DFT results

Crystal & Space group & Method & Remark & Result \\
\hline
tetragonal KMgYN$_2$ (potassium magnesium yttrium nitride) & #115 & TPSS & without LO-TO splitting & highest phonon wavenumber at q = 0 (without LO–TO splitting) 507 cm-1 \\
orthorhombic Sr$_4$V$_2$TlO$_9$ (strontium vanadium thallium oxide) & #42 & PBE+U & - & ΔE$_f$ -2.7 eV per atom \\